First-principles data

Q: What does LAK + defect scattering theory give for the V(Ca)-O(i) associate in orthorhombic calcium monosilicide (CaSi) (Cmcm) (remark: not checked against measurements; only metastable, as the same atoms are lower as a pair)?
A: The Δρ0,avg/c in the dilute limit is 70.4 μΩ cm per at.%.